DFT results

layer-ordered wurtzite AlN with Y on 8.33% of cation sites, filling one basal plane after the next adjacent one, unstrained single-domain Al44Y4N48 supercell | DFT (r2SCAN) (remark: not checked against measurements) | piezoelectric constant e33 1.50 C/m² | piezoelectric constant e31 -0.55 C/m² | piezoelectric constant e15 -0.39 C/m² | piezoelectric constant e31,f of a clamped film -1.06 C/m²
periodic stack of TiO2 and ZrO2 (001) layers sharing one rutile lattice, 1 and 1 cation planes in turn, stress-free, space group Cmc21 | r2SCAN+rVV10 (remark: not checked against measurements) | mean bond length of Zr 2.088 Å | shortest bond of Zr 2.073 Å | effective coordination number of Zr 6 | largest displacement of Zr from its ideal site 0.06 Å | mean bond length of Ti 1.922 Å | shortest bond of Ti 1.808 Å
CH3CH2CHC adsorbed on the Al/Sc termination of Al3Sc(111) | rev-vdW-DF2 | net Bader charge on the adsorbate -1.46 e | work function change on adsorption (one adsorbate per 1.16 nm²) -0.41 eV | highest harmonic wavenumber of the adsorbate 3012 cm-1
single Zn impurity atom in a borosilicate glass of composition four B to 15 Si, charge state 0, averaged over the lowest-energy site in each cell | DD-PBE0 on r2SCAN geometries (remark: not checked against measurements; the glass is a bond-switching model) | solution energy (against a free Zn atom) 0.04 eV
gaseous ZnMeI, name: iodo(methyl)zinc | ωB97M-V//ωB97X-D3(BJ) | I 5p share of the orbital emptied by vertical ionization 98 % | root-mean-square radius of the orbital emptied by vertical ionization 1.5 Å
the gas-phase dissociative electron attachment e⁻ + TaCl4(dmp) → TaCl4 + dmp⁻, dmp: 3-dimethylaminopropyl | PBE0-D3(BJ)//ωB97X-D3(BJ) (remark: not checked against measurements) | thermochemical threshold energy at 0 K 3.23 eV
pseudomorphic W on Au(110) | RPBE (remark: the same calculation in r2SCAN+rVV10 missed its lab check on wetting) | energy per atom to add monolayer 3 from the unstrained bulk metal -0.16 eV
zinc-blende Si0.5Ge0.5 (F-43m), migration of the Au interstitial, an ordered alloy, path: the lowest for long-range travel, charge -1 | hybrid DFT (HSE06) (remark: a rival form or path lies close; not checked against measurements) | migration volume (positive if pressure raises the barrier) 0.1 Å³ | slope of the migration barrier with tensile biaxial strain in the (001) plane 0 meV/% | slope of the migration barrier with tensile strain under uniaxial stress along [110] (minimum over orientations) -59 meV/% | slope of the migration barrier with tensile strain under uniaxial stress along [110] (maximum over orientations) 59 meV/%
H-passivated AlN(0001), except at the reaction site, reaction Cl* → Cl(g) (desorption of a radical) at a surface Al atom, 0.75 ML H coverage, H on an adjacent Al, 1.00 nm² surface cell | ωB97M-V//r2SCAN+rVV10 (remark: not checked against measurements) | desorption energy 5.56 eV
bare TaC(100), recoil ejection of C from the surface, kick along the outward normal to the C atom, which has 5 C-Ta bonds to the surface and is outermost, 0.79 nm² cell at 0 K | PBEsol on r2SCAN geometries (remark: not checked against measurements) | frozen-atom removal energy (to take neutral C far away with every atom frozen) 9.48 eV
non-crystalline TiO2 with 4.1 surface OH groups per square nanometer, reaction O-H* + MoO2Cl2 → O-MoO2Cl* + HCl at a full inhibitor layer of 3-hexyne (bound by hexyne + H* → C6H11*; 2.7 per nm²), less one molecule per cell,, supercell area 1.46 nm², p_gas = 10 Pa | transition-state theory on optB88-vdW//r2SCAN+rVV10 (remark: not checked against measurements; one patch of a glass that a learned potential made; the separated products may be too high; with estimated vibrations) | Arrhenius activation energy of desorption of the gaseous product (400 °C) 0.44 eV | log10 of the rate constant of desorption of the gaseous product in s⁻¹ (400 °C) 11.7
the gas-phase dissociative ionization e⁻ + RuH2(PF3)2 → RuH(PF3)2 + H⁺ + 2 e⁻ | ωB97M-V//ωB97X-D3(BJ) (remark: not checked against measurements) | thermochemical threshold energy at 0 K 16.45 eV